Within r2SCAN+rVV10, a freestanding (110)-oriented rutile TiO$_2$ (P42/mnm) film 6 cation layers thick (2×1 cell, bare, 2 Nd on Ti sites and 1 O vacancy per 38 Å² cell, dopants in the outermost cation layer) (remark: not checked against measurements) is found to have a mean effective coordination number of Nd of 6.3, a mean bond length of Nd of 2.401 Å, a mean Bader charge of Nd of 2.18 e, a shortest distance from Nd to Nd of 3.69 Å, a shortest distance from Nd to O vacancy of 0.70 Å and a mean change in the bond vectors far from the dopants of 0.02 Å.